First-principles data

Formula  Space group  System  Theory  Remark  Result
O vacancy with added 2 F near the interface of SiO2 on 4H-SiC(11-20)  -  0.6 Å into the a-SiO2 from interface 1  r2SCAN  one site in one model; not checked against measurements  passivation reaction energy E_r w.r.t. F2 molecules, with the Fermi energy at the centre of the 4H-SiC band gap (negative values exothermic) -7.74 eV; passivation reaction energy (negative if exothermic) from 2 HF, releasing H2 (Fermi level at mid-gap of 4H-SiC) -2.11 eV
monoclinic hafnium oxide  -  Nb_Hf–Ba_Hf pair, defect charge of -1  r2SCAN  such values missed their lab check  initial-state O 1s core-level shift ΔE_B with respect to the perfect crystal for the atom at 1.3 Å from the defect centre 0.01 eV; initial-state O 1s core-level shift ΔE_B with respect to the perfect crystal for the atom at 1.5 Å from the defect centre 0.32 eV; initial-state O 1s core-level shift ΔE_B with respect to the perfect crystal for the atom at 2.4 Å from the defect centre 0.36 eV; initial-state O 1s core-level shift ΔE_B with respect to the perfect crystal for the atom at 2.7 Å from the defect centre -0.17 eV; initial-state O 1s core-level shift ΔE_B with respect to the perfect crystal for the atom at 2.8 Å from the defect centre -0.91 eV; initial-state O 1s core-level shift ΔE_B with respect to the perfect crystal for the atom at 3.0 Å from the defect centre -0.51 eV
Ge(100)-(2×1):H with one H per dimer atom  -  etch step (*Ge)2(*GeH)GeF + H2O(g) → (*Ge)2GeF(OH) + *GeH2 (H2O breaking the Ge-Ge dimer bond), simulation cell of 1.28 nm²  RPBE//r²SCAN+rVV10  not checked against measurements  E_ads of the reactant (negative if bound) -0.04 eV
HZO  Pc  F_O, O site, CN = 1 Hf + 2 Zr, ⟨d⟩ = 2.11 Å, M = 1 μB (q = 0) and 0 μB (q = -1)  HISS  from an extrapolated curve; such barriers missed their lab check, and real ones can be far lower  ΔE_b for e⁻ capture (Marcus), initial charge state 0 0.19 eV
OH-terminated α-cristobalite SiO2(101) with 4.9 OH nm⁻² as single silanols  -  reaction O-SiH2(SiH3)* + NH3 → O-SiH2(NH2)* + SiH4 (co-reactant's ligand exchange; following O-H* + Si3H8 → O-SiH2(SiH3)* + SiH4; the grafted Si is bonded to one O of the surface), in-plane supercell area of 1.63 nm²  RPBE//r²SCAN+rVV10  not checked against measurements  E_ads before reaction (negative = bound) -0.41 eV; net energy change from isolated reactants to isolated products -0.63 eV; reaction energy from separated reactants to separated products at the most favorable site found -0.88 eV; energy of reaction with all products still adsorbed, relative to the isolated reactants -0.44 eV; ΔE_des (gaseous product) -0.19 eV
tetragonal strontium titanate  I4/mcm  v_O–La_Sr pair, charge +3, on the O site with 2 Ti at 1.96 Å and 4 Sr at 2.67 to 2.85 Å, atom: Sr with 12 O at 2.62 to 3.07 Å, 4.8 Å from the defect  r2SCAN  -  Sr Bader charge q (ground state) 1.64 e; defect-induced change in the Bader charge on strontium 0.01 e
amorphous In-Zn oxide (In:Zn = 1:2)  -  O atom (bonded to 2 In and 1 Zn at 1.87 to 2.19 Å), defect-free, quenched sample 7  r2SCAN  such values missed their lab check; a learned potential made the glass  ¹⁷O quadrupolar coupling constant C_Q -3.22 MHz; EFG asymmetry parameter η 0.35
bare β-Ga2O3(010)  -  F atom (in F4Mo; bonded to Mo; F-Mo 1.82 Å) of reacted MoF6 (split into F4Mo (on Ga and O) and 2 × F (on Ga)), coverage 0.73 per nm²  r²SCAN on r²SCAN+rVV10 geometries  the surface is metastable, as it has a lower form; other products may be lower  ground-state q_Bader(F) -0.54 e
4H-silicon carbide  -  v_Si–As_Si pair, most stable configuration of each charge state  HSE06  the spin is unsure; not checked against measurements  (-/2-) defect level above the top of the valence band 2.35 eV; pressure coefficient of the (-1/-2) transition level relative to the valence band maximum 6 meV/GPa; pressure coefficient of E_C − ε(-1/-2) -4 meV/GPa
alpha-alumina  -  Tc_Al, charge +3, spin 1/2, about C1 symmetry, nucleus: Al with 6 O at 1.79 to 2.11 Å, 2.91 Å from the atom with the most spin  PBEsol on HSE06 geometries  -  ²⁷Al nuclear quadrupole coupling constant (NQCC) -3.88 MHz; site spin magnetisation (Voronoi-cell integration) 0.007 electrons
aluminum and vanadium co-doped tetragonal-phase HfO2 (P42/nmc), at 3.12% and 3.12% of cation sites, respectively  -  cell and ions relaxed to zero stress, single Hf30AlVO64 SQS cell  r²SCAN+rVV10  the tetragonal cell is distorted, and is tetragonal only on average  average bond length of Al 1.855 angstrom
aqueous cleavage of the Si-O bond of Si(OSi(OH)3)2(OH)-OSi(OH)3 (a cluster model of SiO2) by H3PO4  -  plus 3 explicit H2O, etchant conc. 1 M, proceeding associatively  ωB97M-V/SMD//B3LYP-D4  this method missed its lab check  gas-phase electronic contribution to the activation free energy at 25 °C -107.5 kJ mol⁻¹; solvation contribution to the Gibbs free energy of activation (implicit solvent, 25 °C) 93.8 kJ mol⁻¹; zero-point correction to the Gibbs free energy barrier at 25 °C 8.8 kJ mol⁻¹; thermal enthalpy part of the Gibbs energy barrier at 25 °C -7.9 kJ mol⁻¹; −TΔ‡S (25 °C) 79.3 kJ mol⁻¹